DFT results

With scalar-relativistic MP2, we obtain for an isolated pair of neutral C and As atoms (lowest electronic state found, relative to the separate atoms) (remark: not checked against measurements) an interaction energy (1.5 Å apart) of -2.962 eV.
Calculations on an isolated system of one neutral calcium atom and one neutral gallium atom (most stable electronic state found, E = 0 for the dissociated atoms) with scalar-relativistic PBE0 (remark: not checked against measurements) yield an interaction energy (1.1 Å apart) of 65.64 eV, an interaction energy (1.2 Å apart) of 44.12 eV, an interaction energy (1.3 Å apart) of 30.01 eV, an interaction energy (1.4 Å apart) of 20.76 eV, an interaction energy (1.5 Å apart) of 14.62 eV and an interaction energy (1.6 Å apart) of 10.47 eV.
With scalar-relativistic Hartree-Fock, we obtain for an isolated system of one neutral platinum atom and one neutral mercury atom (most stable electronic state found, E = 0 for the dissociated atoms) (remark: not checked against measurements) an interaction energy (1 Å apart) of 364.4 eV and an interaction energy (1.1 Å apart) of 235.2 eV.
Calculations on an isolated system of one neutral zinc atom and one neutral indium atom (most stable electronic state found, E = 0 for the dissociated atoms) with scalar-relativistic Hartree-Fock (remark: not checked against measurements) yield an interaction energy (1.3 Å apart) of 44.01 eV, an interaction energy (1.4 Å apart) of 28.93 eV, an interaction energy (1.5 Å apart) of 19.38 eV, an interaction energy (1.6 Å apart) of 13.21 eV, an interaction energy (1.8 Å apart) of 6.503 eV and an interaction energy (2 Å apart) of 3.273 eV.
Calculations on an isolated system of one neutral neon atom and one neutral zirconium atom (most stable electronic state found, E = 0 for the dissociated atoms) with scalar-relativistic PBE0 (remark: not checked against measurements) yield an interaction energy (0.2 Å apart) of 7643.7 eV, an interaction energy (0.25 Å apart) of 4784.2 eV, an interaction energy (0.3 Å apart) of 3125.0 eV, an interaction energy (0.35 Å apart) of 2128.1 eV, an interaction energy (0.4 Å apart) of 1508.1 eV and an interaction energy (0.45 Å apart) of 1105.6 eV.
With scalar-relativistic r2SCAN, we obtain for an isolated system of one neutral potassium atom and one neutral iodine atom (most stable electronic state found, E = 0 for the dissociated atoms) (remark: not checked against measurements) an interaction energy (1.2 Å apart) of 89.65 eV, an interaction energy (1.3 Å apart) of 62.47 eV, an interaction energy (1.4 Å apart) of 43.84 eV, an interaction energy (1.5 Å apart) of 31.17 eV, an interaction energy (1.6 Å apart) of 22.29 eV and an interaction energy (1.8 Å apart) of 10.73 eV.
With scalar-relativistic PBE0, we obtain for an isolated system of one neutral indium atom and one neutral lanthanum atom (most stable electronic state found, E = 0 for the dissociated atoms) (remark: not checked against measurements) an interaction energy (0.8 Å apart) of 742.9 eV, an interaction energy (0.9 Å apart) of 467.6 eV, an interaction energy (1 Å apart) of 296.4 eV, an interaction energy (1.1 Å apart) of 192.1 eV, an interaction energy (1.2 Å apart) of 128.4 eV and an interaction energy (1.3 Å apart) of 88.02 eV.
With scalar-relativistic Hartree-Fock, we obtain for an isolated system of one neutral strontium atom and one neutral gold atom (most stable electronic state found, E = 0 for the dissociated atoms) (remark: not checked against measurements) an interaction energy (2.4 Å apart) of -0.132 eV.
Calculations on an isolated system of one neutral zirconium atom and one neutral technetium atom (most stable electronic state found, E = 0 for the dissociated atoms) with scalar-relativistic MP2 (remark: not checked against measurements) yield an interaction energy (1.1 Å apart) of 104.5 eV, an interaction energy (1.2 Å apart) of 59.76 eV and an interaction energy (1.3 Å apart) of 32.14 eV.
Calculations on an isolated pair of neutral Na and Sc atoms (lowest electronic state found, relative to the separate atoms) with scalar-relativistic Hartree-Fock (remark: not checked against measurements) yield an interaction energy (0.9 Å apart) of 89.68 eV, an interaction energy (1 Å apart) of 63.50 eV, an interaction energy (1.1 Å apart) of 44.46 eV, an interaction energy (1.2 Å apart) of 30.88 eV, an interaction energy (1.3 Å apart) of 21.56 eV and an interaction energy (1.4 Å apart) of 15.22 eV.
Calculations on an isolated system of one neutral cadmium atom and one neutral bismuth atom (most stable electronic state found, E = 0 for the dissociated atoms) with scalar-relativistic r2SCAN (remark: not checked against measurements) yield an interaction energy (0.4 Å apart) of 8719.0 eV, an interaction energy (0.45 Å apart) of 6113.9 eV, an interaction energy (0.5 Å apart) of 4439.1 eV, an interaction energy (0.6 Å apart) of 2507.9 eV, an interaction energy (0.7 Å apart) of 1458.9 eV and an interaction energy (0.8 Å apart) of 874.4 eV.
Calculations on an isolated system of one neutral magnesium atom and one neutral xenon atom (most stable electronic state found, E = 0 for the dissociated atoms) with scalar-relativistic ωB97M-V (remark: not checked against measurements) yield an interaction energy (0.5 Å apart) of 1236.3 eV, an interaction energy (0.6 Å apart) of 736.0 eV, an interaction energy (0.7 Å apart) of 457.5 eV, an interaction energy (0.8 Å apart) of 285.3 eV, an interaction energy (0.9 Å apart) of 182.8 eV and an interaction energy (1 Å apart) of 122.1 eV.
Calculations on an isolated system of one neutral calcium atom and one neutral chromium atom (most stable electronic state found, E = 0 for the dissociated atoms) with scalar-relativistic r2SCAN (remark: not checked against measurements) yield an interaction energy (1.8 Å apart) of 2.732 eV, an interaction energy (2 Å apart) of 1.523 eV, an interaction energy (2.2 Å apart) of 0.824 eV, an interaction energy (2.4 Å apart) of 0.118 eV and an interaction energy (2.6 Å apart) of -0.312 eV.
Calculations on an isolated system of one neutral lithium atom and one neutral iron atom (most stable electronic state found, E = 0 for the dissociated atoms) with scalar-relativistic Hartree-Fock (remark: not checked against measurements) yield an interaction energy (0.7 Å apart) of 67.85 eV, an interaction energy (0.8 Å apart) of 42.27 eV, an interaction energy (0.9 Å apart) of 26.88 eV, an interaction energy (1 Å apart) of 17.69 eV, an interaction energy (1.1 Å apart) of 12.25 eV and an interaction energy (1.2 Å apart) of 8.971 eV.
Calculations on an isolated system of one neutral xenon atom and one neutral bismuth atom (most stable electronic state found, E = 0 for the dissociated atoms) with scalar-relativistic ωB97M-V (remark: not checked against measurements) yield an interaction energy (0.4 Å apart) of 9435.3 eV, an interaction energy (0.45 Å apart) of 6655.1 eV, an interaction energy (0.5 Å apart) of 4856.4 eV, an interaction energy (0.6 Å apart) of 2727.8 eV, an interaction energy (0.7 Å apart) of 1601.6 eV and an interaction energy (0.8 Å apart) of 991.9 eV.
Calculations on an isolated pair of neutral H and Co atoms (lowest electronic state found, relative to the separate atoms) with scalar-relativistic CCSD(T) (remark: not checked against measurements) yield an interaction energy (0.25 Å apart) of 396.0 eV, an interaction energy (0.3 Å apart) of 257.1 eV, an interaction energy (0.35 Å apart) of 171.7 eV, an interaction energy (0.4 Å apart) of 117.5 eV, an interaction energy (0.45 Å apart) of 82.27 eV and an interaction energy (0.5 Å apart) of 58.78 eV.